Computed values

We ran PBEsol on the band of the twist of CH2 bonded to C and N (2 modes per cell) at the reacting site after the step O-H* + SiMe3(NEt2) → O-SiMe2(NEt2)* + CH4 on α-cristobalite SiO2(101) with 4.9 single silanols per nm² (1.6 nm² cell) (remark: not checked against measurements; the product may have lower forms) and found that its IR intensity per cell from the dynamic dipole normal to the surface is 32 km/mol.
We ran HSE06 ΔSCF on r2SCAN geometries on a nearest-neighbor Ti_Hf–C_O pair in monoclinic HfO2 (charge +2, on the O site with 3 Hf at 2.04 to 2.14 Å, atom: C with 2 O at 1.48 to 1.50 Å, 1 Ti at 1.98 Å and 2 Hf at 2.40 to 2.76 Å, part of the defect) (remark: such values missed their lab check) and found that its C 1s core-level binding energy shift relative to interstitial C in charge state +4 is -6.14 eV.